Simulation summary

Q: What does PW91 give for niobium replacing titanium in hafnium titanate (P2_1, monoclinic) (doped with 25% niobium)?
A: The net spin moment of the cell is 1 μB and the largest spin moment on one atom is 0.331 μB.

Q: What does PBEsol give for iron replacing nickel in nickel aluminum oxide spinel (site fraction 1/4)?
A: The net spin moment of the cell is 10 μB and the largest spin moment on one atom is 3.402 μB.

Q: What does r²SCAN give for niobium replacing molybdenum in a sheet of MoWO4 (site fraction 1/6) (remark: doubtful: the moment doesn't fit the electron count, so bands are partly filled on this k-mesh)?
A: The net spin moment of the cell is 0.555 μB and the largest spin moment on one atom is 0.027 μB.

Q: What does PBE+D3 give for antimony replacing selenium in Hg2CdSeTe2 (P3m1, trigonal) (site fraction 1/4) (remark: doubtful)?
A: The net spin moment of the cell is 0.235 μB and the largest spin moment on one atom is 0.050 μB.

Q: What does PBEsol give for nitrogen replacing oxygen (next to 2 Hf and 1 Sn) in SnHfO4 (I4_1md, tetragonal) (doped with 12.5% nitrogen)?
A: The net spin moment of the cell is 1 μB.

Task: estimate the r²SCAN result for silicon replacing aluminum (site 3 of 3) in Al7GaAs8 (P-4m2, tetragonal) (site fraction 1/14) (remark: doubtful).
Answer: net spin moment of the cell 0.281 μB and largest spin moment on one atom 0.028 μB

Task: estimate the BLYP result for sulfur replacing nitrogen (next to 1 Al and 4 Sc) in Al2ScN3 (P-3m1, trigonal) (site fraction 1/18) (remark: doubtful: the moment doesn't fit the electron count, so bands are partly filled on this k-mesh).
Answer: net spin moment of the cell 0.747 μB and largest spin moment on one atom 0.114 μB

Q: What does RPBE give for the neutral magnesium vacancy (site 3 of 4) in ZnMg7O8 (Cmmm, orthorhombic) (64-atom host supercell)?
A: The net spin moment of the cell is 1.957 μB and the largest spin moment on one atom is 0.190 μB.

Task: estimate the r²SCAN result for the neutral rubidium vacancy in antifluorite rubidium sulphide (24-atom host supercell).
Answer: net spin moment of the cell 0.999 μB and largest spin moment on one atom 0.096 μB

Q: What does r²SCAN+rVV10 give for the neutral zinc vacancy in zinc difluoride (Pbcn, orthorhombic) (24-atom host supercell)?
A: The net spin moment of the cell is 2 μB and the largest spin moment on one atom is 0.144 μB.

Q: What does PBE give for magnesium replacing iron in Fe2TeSO8F2 (C2, monoclinic) (site fraction 1/4)?
A: The net spin moment of the cell is 4 μB and the largest spin moment on one atom is 4.136 μB.

Q: What does LDA give for As substituting for S (next to 3 In) in InGa3Se2S2 (P3m1) (1 in 8) (remark: doubtful)?
A: The net spin moment of the cell is 0.207 μB and the largest spin moment on one atom is 0.115 μB.

Q: What does revPBE+D3(BJ) give for neutral antisite gallium on the phosphorus sublattice (site 3 of 4) in Ga3InP4 (R3m, rhombohedral) (32-atom host supercell) (remark: doubtful)?
A: The net spin moment of the cell is 0.134 μB and the largest spin moment on one atom is 0.030 μB.

Q: What does PBE+D3(BJ) give for niobium replacing tin (site 3 of 4) in Sn2S3Se (P1, triclinic) (site fraction 1/8) (remark: doubtful: the moment doesn't fit the electron count, so bands are partly filled on this k-mesh)?
A: The net spin moment of the cell is 0.556 μB and the largest spin moment on one atom is 0.217 μB.

Task: estimate the LAK result for the neutral lithium vacancy in PtLi2H4 (I4/mmm, tetragonal) (28-atom host supercell).
Answer: net spin moment of the cell 1 μB and largest spin moment on one atom 0.202 μB

Task: estimate the LDA result for a neutral Mo vacancy (next to 6 Se) in WMoSe3Te (P3m1) (36-atom cell) (remark: doubtful).
Answer: net spin moment of the cell 0.365 μB and largest spin moment on one atom 0.071 μB

Task: estimate the PBE result for C substituting for N (next to 3 Si) in Hf3Si3N8 (R3) (12.5% C).
Answer: net spin moment of the cell 1 μB and largest spin moment on one atom 0.423 μB

Q: What does PBEsol give for neutral antisite arsenic on the indium sublattice (site 1 of 2) in AlGaIn2As4 (R3m, rhombohedral) (32-atom host supercell) (remark: doubtful)?
A: The net spin moment of the cell is 0.193 μB and the largest spin moment on one atom is 0.024 μB.

Q: What does PBE give for Sb substituting for Pb in rock-salt PbTe (Fm-3m) (25% Sb) (remark: doubtful)?
A: The net spin moment of the cell is 0.154 μB and the largest spin moment on one atom is 0.048 μB.

Q: What does PBE give for the neutral nitrogen vacancy (next to 1 Ga) in GaAlSr6N6 (P-6, hexagonal) (28-atom host supercell) (remark: doubtful: the moment doesn't fit the electron count, so bands are partly filled on this k-mesh)?
A: The net spin moment of the cell is 0.778 μB and the largest spin moment on one atom is 0.028 μB.

Q: What does r²SCAN give for the neutral germanium vacancy (site 5 of 6) in SnSi5Ge6 (P3m1, trigonal) (48-atom host supercell) (remark: doubtful: the moment doesn't fit the electron count, so bands are partly filled on this k-mesh)?
A: The net spin moment of the cell is 1.556 μB and the largest spin moment on one atom is 0.202 μB.

Task: estimate the HSE06 result for a neutral silicon vacancy (site 2 of 3) in open-framework silicon (Si24) (Cmcm, orthorhombic) (36-atom host supercell) (remark: doubtful).
Answer: net spin moment of the cell 2 μB

Task: estimate the LDA result for As substituting for Se in Na2MgSe2 (Ibam) (1 in 12).
Answer: net spin moment of the cell 1 μB and largest spin moment on one atom 0.599 μB

Q: What does PBE give for ruthenium at a substitutional site in fcc cobalt (site fraction 1/27) (remark: doubtful)?
A: The net spin moment of the cell is 40.34 μB.